First-principles data

We ran PBE on AsNbPTa (P3m1) (remark: without LO-TO splitting) and found that its highest-frequency Γ mode without LO–TO splitting is 360 cm⁻¹.
When Al2NbNi (I-4m2) is calculated with PET-OMat-S (machine-learned potential) (remark: without LO-TO splitting), the highest-frequency Γ mode without LO–TO splitting is 365 cm⁻¹.
When ErSeTeTl (R3m) is calculated with MACE-MPA-0 (machine-learned potential) (remark: without LO-TO splitting), the highest-frequency Γ mode without LO–TO splitting is 137 cm⁻¹.
When AgCu2Ni (P4mm) is calculated with MACE-MPA-0 (machine-learned potential) (remark: without LO-TO splitting), the highest-frequency Γ mode without LO–TO splitting is 227 cm⁻¹.
We ran PET-MAD-S 1.6 (machine-learned potential) on AlN3ScY (P3m1) (remark: without LO-TO splitting) and found that its highest-frequency Γ mode without LO–TO splitting is 705 cm⁻¹.
We ran PET-OMAD-S (machine-learned potential) on C4Si3Ti (P3m1) (remark: without LO-TO splitting) and found that its highest-frequency Γ mode without LO–TO splitting is 855 cm⁻¹.
We ran MEAM (force field) on Co3Cu2 (C2/m) (remark: without LO-TO splitting) and found that its highest-frequency Γ mode without LO–TO splitting is 260 cm⁻¹.
We ran PBE+D3(BJ) on MoReS4 (Pm) (remark: without LO-TO splitting) and found that its highest-frequency Γ mode without LO–TO splitting is 402 cm⁻¹.
We ran PET-OMAD-S (machine-learned potential) on CHfNW (P3m1) (remark: without LO-TO splitting) and found that its highest-frequency Γ mode without LO–TO splitting is 723 cm⁻¹.
We ran PBEsol on S2Te3Zn5 (R3m) (remark: without LO-TO splitting) and found that its highest-frequency Γ mode without LO–TO splitting is 320 cm⁻¹.
When AsHg2I (R3m) is calculated with LDA (remark: without LO-TO splitting), the highest-frequency Γ mode without LO–TO splitting is 198 cm⁻¹.
We ran MACE-MPA-0 (machine-learned potential) on AlIn2N5Sc2 (C2/m) (remark: without LO-TO splitting) and found that its highest-frequency Γ mode without LO–TO splitting is 573 cm⁻¹.